Simulation summary

compound & space group & system & functional & result \\
\hline
AlTi4Ge2AsO16 & Cmmm & - & r²SCAN+rVV10 & calculated band gap 1.7 eV \\
Mg5Zn2O7 (magnesium zinc oxide) & R-3m & - & HSE06 & calculated band gap 5.1 eV \\
CdThSe3 (cadmium thorium selenide) & Cmcm & neutral Se vacancy (V_Se), Se-rich limit & r²SCAN+rVV10 & defect formation energy 2.9 eV \\
Na2CdSiSe4 & C2 & - & HSE06+D3 & calculated band gap 2.9 eV \\